Calculated properties

crystal; space group; system; theory; ionization energy [eV]
Be3ZnO4 (1 1 0) surface; Amm2; 6.4 Å thick; PBE; 6.07